Computed values

## LaNiBi [P4/nmm, #129]
r2SCAN+rVV10 results
net magnetization: 0.00 μB per atom

## Ru6SiP2 [P-62m, #189]
r²SCAN results
net magnetization: 0.19 μB per atom

## defect chalcopyrite HgIn2Te4
r2SCAN+rVV10 results
net magnetization: 0.00 μB per atom

## BaCu2Te2 [I4/mmm, #139]
r2SCAN+rVV10 results
net magnetization: 0.00 μB per atom

## tetragonal ZrOS [P4/nmm]
r2SCAN+D4 results
net magnetization: 0.00 μB per atom

## ZnAl2Se3S [R-3m, #166]
r2SCAN+rVV10 results
net magnetization: 0.00 μB per atom

## Cu2As4S3Cl2 [P2_1/m, #11]
r2SCAN+rVV10 results
net magnetization: 0.00 μB per atom

## Sc6Pt8F3 [Pm-3m, #221]
r2SCAN+rVV10 results
net magnetization: 0.06 μB per atom

## Rb2RaH4 [I-42d]
GGA-PBEsol results
net magnetization: 0.00 μB per atom

## Ba2AgGe [Amm2, #38]
r²SCAN results
remark: the magnetic order is undecided
net magnetization: 0.15 μB per atom

## MnTh2N3 [Immm, #71]
r²SCAN results
net magnetization: 0.00 μB per atom

## RbBaNi4As4 [P4/mmm, #123]
GGA-PBE results
net magnetization: 0.00 μB per atom

## Th2Ge2Sb [I4/mmm, #139]
r2SCAN+rVV10 results
net magnetization: 0.00 μB per atom

## BaGdSb [I4/mmm, #139]
r2SCAN+rVV10 results
net magnetization: 2.76 μB per atom

## KLuSnO4 [Pnma, #62]
r²SCAN results
net magnetization: 0.00 μB per atom

## CsSbO3 [R-3, #148]
HSE06+D3 results
net magnetization: 0.00 μB per atom

## TbIrSn [P-62m, #189]
r²SCAN results
remark: 4f moments left out
net magnetization: 0.00 μB per atom

## Zr3AlC2 MAX phase
r²SCAN results
net magnetization: 0.00 μB per atom

## KNi4H2Se2 [Cmmm, #65]
GGA-PBE results
net magnetization: 0.00 μB per atom

## alpha-NaAlH4
rev-vdW-DF2 results
net magnetization: 0.00 μB per atom

## Li2BaO2 [I4/mcm, #140]
r²SCAN results
net magnetization: 0.00 μB per atom

## SrSc4Si4 [Pmmn, #59]
r²SCAN results
net magnetization: 0.02 μB per atom

## TlBeAsS3 [Cmce, #64]
r2SCAN+rVV10 results
net magnetization: 0.00 μB per atom

## L12 Pt3Zn [Pm-3m]
GGA-PBE results
net magnetization: 0.00 μB per atom